Li2PtSn(110) surface (space group F-43m)
functional: r²SCAN+rVV10
work function Φ: 4.1 eV

CaNiSi2(110) surface (space group Cmcm), ISPIN = 1
functional: r2SCAN
work function Φ: 3.0 eV

L12 Ni3Ge(211) surface (space group Pm-3m)
functional: r²SCAN+rVV10
work function Φ: 4.7 eV

PrNi2Sb2(100) surface (space group P4/nmm), ISPIN = 1
functional: r2SCAN
work function Φ: 4.1 eV

ThCo(001) surface (space group I4_1/amd), ISPIN = 1
functional: r²SCAN+rVV10
work function Φ: 2.8 eV

Ge2Nb9S6(10-10) surface (space group P-62m)
functional: PBEsol
work function Φ: 4.3 eV

MnFeCo2(221) surface (space group P4/mmm)
functional: r2SCAN
work function Φ: 4.2 eV

rhombohedral Bi (space group R-3m), (01-15) surface
functional: r²SCAN+rVV10
work function Φ: 4.2 eV
experimental value: Bi (rhombohedral, R-3m): work function 4.34 eV

Cs2B3C15 (space group P63/mmc), (0001) surface
functional: r2SCAN
work function Φ: 1.3 eV

BaCuGe(010) surface (space group C2/m)
functional: r2SCAN
work function Φ: 1.7 eV

Rh2TiSn(221) surface (space group Fm-3m)
functional: r2SCAN
work function Φ: 3.9 eV

Ta2ReCo(221) surface (space group Fm-3m)
functional: r2SCAN
work function Φ: 4.1 eV

Y5GaS4(310) surface (space group I4/m)
functional: r2SCAN
work function Φ: 2.8 eV

Li12Al13O26(2-10) surface (space group P-1)
functional: r2SCAN
work function Φ: 6.7 eV

CsIr2B2(001) surface (space group I4/mmm)
functional: r2SCAN
work function Φ: 1.4 eV

Sc2Ir3Ga(100) surface (space group Cmmm)
functional: r2SCAN
work function Φ: 4.4 eV